Crystal, Symmetry, Case, Method, Remark, Result
interstitial hydrogen in low-density amorphous InGaZnO4 (4.75 g/cm³), -, "168-atom sample no. 7, Fermi level at the conduction band minimum, against ½H2", HSE06 (relaxed in HSE06), a learned potential made the glass; not checked against measurements, "defect formation energy at the lowest-energy site, q = +1 -1.01 eV; energy of formation at the most favourable site (charge -1, only the hydride included at -1) 0.20 eV"
wurtzite GaN, P6_3mc, substitutional calcium impurity at the gallium site, DD-RSH-CAM, a lower state may be missing; a further charge may be stable; this method missed its lab check, q_max (stable charge states) 1 e; minimum stable charge q_min -1 e
"initially bare W(110), after adsorbing 21.2 F per nm²", -, 0.85 nm² cell, r2SCAN+rVV10, "a rebuilt layer, which a real surface needn't reach", "⟨q_Bader⟩ before modification, lifted surface W bonded to 6 added F -0.07 e; mean net Bader charge after modification, lifted surface W atoms bonded to 6 added F atoms 3.42 e"
hexagonal MoP, P-6m2, "Cu solute, rich limits set by the pure elements or spontaneous vacancies, ignoring other compounds", optB86b-vdW on r2SCAN geometries, the same calculation in r2SCAN missed its lab check; this route is in doubt, "equilibrium activation energy Q for diffusion via Mo vacancies in the Mo-rich limit, measured from its lowest-energy site 7.04 eV; equilibrium activation energy for diffusion by the Mo vacancy mechanism, relative to its most stable site (P-rich limit) 4.47 eV"
amorphous Nb2O5, -, "one Ar atom, at one cell's bottleneck, in a ring of 5 Nb and 5 O atoms, centred 1.91 Å from the nearest atom of the undisturbed glass, closest contact Ar to O 2.48 Å, at the transition state", r2SCAN+rVV10, a learned potential made the glass; bonds of the glass change, highest harmonic vibrational wavenumber of the guest in the rigid glass 310 cm⁻¹; 2nd highest harmonic eigenfrequency of the guest with the glass immobilised 240 cm⁻¹
gaseous Si(CF3)Cl3⁺, -, "doublet, cation of: trichloro(trifluoromethyl)silane", ωB97X-D3(BJ), -, interatomic distance d(Si-C) 2.479 Å; Si–Cl interatomic distance (central atom to ligand) 1.963 Å; C–Si–Cl interatomic angle 97 degrees; Cl–Si–Cl valence angle 118 degrees
wurtzite GaN with Ge on 18.8% of the cation sites and compensating vacancies on 6.25% of the cation sites, -, "stress-free, one quasi-random Ga36Ge9N48 cell", r2SCAN, not checked against measurements, electromechanical coupling factor kt² 1.5 %
gas-phase negative ion formation via e⁻ + GeHF2 → GeF2 + H⁻, -, -, CCSD(T)//ωB97X-D3(BJ), not checked against measurements, "Eth (thermochemical, 0 K) 0.28 eV"
N2H4(ads) → NH2NH(ads) + H(ads) on Mo(110) at an O precoverage of 8.0 nm⁻², -, 1.12 nm² cell, rev-vdW-DF2, not checked against measurements, "surface reaction energy ΔE, each adsorbate in its own cell -0.74 eV"
WSi2(s) formation via W(CH3)6(g) + 2 SiH2I2(g) → WSi2(s) + 6 CH3(g) + 4 HI(g), -, -, ωB97M-V with measured sublimation enthalpies and rev-vdW-DF2's formation energy of the solid, this method missed its lab check, enthalpy of reaction at 298 K 7.58 eV
4H-SiC(000-1) with H on all other sites, -, "reaction SiHCl(g) → SiHCl* (addition to dangling bonds; the Si atom bridges the two sites) at two neighbouring top atoms (bare C and bare C), 0.98 nm² cell", r2SCAN+rVV10, the saddle may be that of another motion, "TS bond distance Si-C, shorter of the two bonds formed in the reaction 1.85 Å; distance between Si and C at the transition state, the longer of two bonds the reaction forms 3.48 Å; lower bound on the imaginary mode frequency at the first-order saddle point 37 cm⁻¹"
"SiMe3(NMe2) adsorbed on Co(0001), with a full layer of H in fcc hollows", -, "coverage 1.19 per nm², intact", r2SCAN+rVV10, not checked against measurements, adsorption energy (negative if bound) -0.64 eV
gaseous CH3CH2I, -, 10 Pa in 100 Pa of N2, unimolecular rate theory on PBE0-D3(BJ), the same calculation in ωB97M-V missed its lab check on main-group rates, "upper bound on the total one-step unimolecular decomposition rate constant, as log10(k/s⁻¹), at 100 °C -15.7; upper bound on the total one-step unimolecular decomposition rate constant, as log10(k/s⁻¹), at 200 °C -9.4; upper bound on the total one-step unimolecular decomposition rate constant, as log10(k/s⁻¹), at 300 °C -5.3; upper bound on the total one-step unimolecular decomposition rate constant, as log10(k/s⁻¹), at 400 °C -2.5; T at which k_uni,max = 0.01 s⁻¹ (upper bound, all one-step unimolecular decomposition channels) 420 °C"
amorphous indium zinc oxide with an atomic In:Zn ratio of 1:5, -, "interstitial H (charge 0; as H on metal; nearest metals Zn at 1.7 Å, Zn at 1.7 Å, In at 2.8 Å, Zn at 3.0 Å and In at 3.0 Å)", r2SCAN, not checked against measurements; a learned potential made the glass; the structure isn't a minimum in HSE06; this form is never the stable one in HSE06, "overall ESR hyperfine broadening from In, Ga and H nuclei (standard deviation σ) 8.6 mT; overall ESR hyperfine broadening from In, Ga and H nuclei (standard deviation σ, single dominant nucleus excluded) 7.2 mT; spin delocalization (participation ratio, fraction of the ~150-atom cell) 0.102"
amorphous indium zinc oxide with an atomic In:Zn ratio of 1:3, -, "In atom (neighbours O at 2.12, 2.19, 2.20, 2.20, 2.24 and 2.33 Å; nearest metal Zn at 2.96 Å; 4.71 Å from the defect) at an O vacancy holding two H (charge +1; as two H on metals; the missing O was bonded to 4 Zn; nearest metals Zn at 1.7 Å, Zn at 2.0 Å, Zn at 2.5 Å, Zn at 3.2 Å and Zn at 3.5 Å)", LAK on r2SCAN geometries, a learned potential made the glass; the structure isn't a minimum in HSE06; the isotropic part lacks core polarization; this form is never the stable one in HSE06, Fermi contact term for ¹¹⁵In -35.4 MHz; A_min(¹¹⁵In) (hyperfine principal value of smallest magnitude) -34.3 MHz; intermediate-magnitude principal value of the ¹¹⁵In hyperfine tensor -35.6 MHz; ¹¹⁵In HFCC (largest-magnitude principal component) -36.3 MHz
β-Si3N4, P6_3/m, "complex formed by hydrogen in an interstitial position and a vacant nitrogen site, charge -1, spin 1/2, on the N site with 3 Si at a mean 1.74 Å, about C1 symmetry, nucleus: H with 2 Si at 1.58 to 1.71 Å, part of the defect, 1.58 Å from the atom with the most spin", PBEsol on HSE06 geometries, this charge is never the stable one, isotropic hyperfine constant a of the ¹H nucleus 22.1 MHz; axial component b of the ¹H hyperfine tensor (with A∥ = a + 2b) -6.66 MHz; spin density integrated over the atom's Voronoi cell 0.084 electrons